DFT results

[r²SCAN] AcPt2Si2 in I4/mmm, (103) surface: surface formation energy = 1.2 J m-2